At the r²SCAN level, CsCo3F10 in Pma2 shows a net moment of 0.0 μB per atom.